First-principles data

[r2SCAN meta-GGA] ScIn3/4H-SiC(0001) stack: γ_int = 1.16 J/m2
[r2SCAN+rVV10] Fd-3m ZrMo2(111) on P63/mmc Ta4AlC3(0001): interface separation energy = 5.82 J/m2, shortest nearest-neighbor distance across the interface = 2.82 angstrom, ΔΦ (ZrMo2 relative to Ta4AlC3) = -0.22 eV